Simulation summary

compound	symmetry	system	method	remark	result
NaMg4P3(001) surface	P4/mmm, tetragonal	against: water	band alignment (HSE06, as a correction to r²SCAN+rVV10)	the crystal distorts in a learned potential	height of the HSE06 conduction band edge above the water reduction level at pH 7 1.27 eV; band-edge overpotential for oxygen evolution χ(O₂) at pH 7 (HSE06) -1.07 eV; min(HER margin, OER margin) at pH = 7 from HSE06 -1.07 eV
CuGa2AsTe2(100) surface	I-4m2, tetragonal	against: water	band alignment (HSE06, as a correction to r²SCAN+rVV10)	-	height of the HSE06 conduction band edge above the water reduction level at pH 7 0.28 eV; band-edge overpotential for oxygen evolution χ(O₂) at pH 7 (HSE06) -0.40 eV; min(HER margin, OER margin) at pH = 7 from HSE06 -0.40 eV
CuPt-ordered Ga0.5Al0.5As(01-18) surface	-	-	band alignment (HSE06, as a correction to r²SCAN+rVV10)	-	height of the HSE06 conduction band edge above the water reduction level at pH 7 0.27 eV; band-edge overpotential for oxygen evolution χ(O₂) at pH 7 (HSE06) 0.28 eV; lower of the HER and OER driving forces at pH 7 for the most stable facet (HSE06) 0.27 eV
zinc-blende GeSi	F-43m	(110) surface, atoms: as cut, against: water	band alignment (HSE06, as a correction to r²SCAN+rVV10)	-	height of the HSE06 conduction band edge above the water reduction level at pH 7 -0.21 eV; band-edge overpotential for oxygen evolution χ(O₂) at pH 7 (HSE06) 0.07 eV; min(HER margin, OER margin) at pH = 7 from HSE06 -0.21 eV
Cd3PCl3	P-3m1	(0001) surface	band alignment (HSE06, as a correction to r²SCAN+rVV10)	-	height of the HSE06 conduction band edge above the water reduction level at pH 7 -0.34 eV; band-edge overpotential for oxygen evolution χ(O₂) at pH 7 (HSE06) 2.02 eV; lower of the HER and OER driving forces at pH 7 for the most stable facet (HSE06) -0.34 eV
AgSi2P3(13-3) surface	Cc, monoclinic	-	band alignment (HSE06, as a correction to r²SCAN+rVV10)	-	height of the HSE06 conduction band edge above the water reduction level at pH 7 -0.56 eV; band-edge overpotential for oxygen evolution χ(O₂) at pH 7 (HSE06) 0.20 eV; lower of the HER and OER driving forces at pH 7 for the most stable facet (HSE06) -0.56 eV
Cu2ZnSiSeS3	Cm	(110) surface, against: water	band alignment (HSE06, as a correction to r²SCAN+rVV10)	from the mean of two faces 0.3 eV apart	height of the HSE06 conduction band edge above the water reduction level at pH 7 0.64 eV; band-edge overpotential for oxygen evolution χ(O₂) at pH 7 (HSE06) 0.45 eV; min(HER margin, OER margin) at pH = 7 from HSE06 0.45 eV
CuHg2AlSe4	I-4	(102) surface	band alignment (HSE06, as a correction to r²SCAN+rVV10)	-	height of the HSE06 conduction band edge above the water reduction level at pH 7 -0.88 eV; band-edge overpotential for oxygen evolution χ(O₂) at pH 7 (HSE06) 0.53 eV; lower of the HER and OER driving forces at pH 7 for the most stable facet (HSE06) -0.88 eV
ordered In0.75Al0.25As(110) surface	P-43m, cubic	-	band alignment (HSE06, as a correction to r²SCAN+rVV10)	-	height of the HSE06 conduction band edge above the water reduction level at pH 7 -0.14 eV; band-edge overpotential for oxygen evolution χ(O₂) at pH 7 (HSE06) 0.14 eV; lower of the HER and OER driving forces at pH 7 for the most stable facet (HSE06) -0.14 eV
Ag2ZnGeTe3S	Cm	(11-1) surface	band alignment (HSE06, as a correction to r²SCAN+rVV10)	-	height of the HSE06 conduction band edge above the water reduction level at pH 7 -0.65 eV; band-edge overpotential for oxygen evolution χ(O₂) at pH 7 (HSE06) 0.02 eV; lower of the HER and OER driving forces at pH 7 for the most stable facet (HSE06) -0.65 eV
Ag2CdSiTe3Se(221) surface	Cm, monoclinic	-	band alignment (HSE06, as a correction to r²SCAN+rVV10)	a learned potential puts a cut that couldn't be used 0.08 J/m² lower	height of the HSE06 conduction band edge above the water reduction level at pH 7 -0.21 eV; band-edge overpotential for oxygen evolution χ(O₂) at pH 7 (HSE06) 0.24 eV; lower of the HER and OER driving forces at pH 7 for the most stable facet (HSE06) -0.21 eV
Cu2SiTe3(010) surface	Cc, monoclinic	-	band alignment (HSE06, as a correction to r²SCAN+rVV10)	a learned potential puts a cut that couldn't be used 0.06 J/m² lower	height of the HSE06 conduction band edge above the water reduction level at pH 7 -0.02 eV; band-edge overpotential for oxygen evolution χ(O₂) at pH 7 (HSE06) -0.34 eV; lower of the HER and OER driving forces at pH 7 for the most stable facet (HSE06) -0.34 eV